DFT results

crystal, symmetry, system, method, electron band mass [m_e]
As2AuK5, P6_3/mmc, (10-10) plane strained biaxially by -0.8%, DFT (PBEsol), 0.24
ZnSiSe3, Cm, -, r2SCAN+rVV10, 1.00